According to r2SCAN+rVV10, tetragonal Ca2CuO2I2 (space group I4/mmm) has an energy above hull of 0.0 meV/atom, a cohesive energy of 4.44 eV/atom, a density of 4.83 g/cm³ and a formation energy with spin-orbit coupling of -1.977 eV/atom.
At the r2SCAN+U level, trigonal PbInNpBr6 (space group P-31c) shows a mean Bader charge (Pb) of 1.22 e, a mean Bader charge (In) of 0.79 e, a mean Bader charge (Np) of 2.00 e and a mean Bader charge (Br) of -0.67 e.
At the r2SCAN+rVV10 level, K2Pb3Cl8 (space group C2/m) shows a computed band gap of 3.77 eV.
According to HSE06, tetragonal Ba5Si3F (space group I4/mcm) has a computed band gap of 0.00 eV.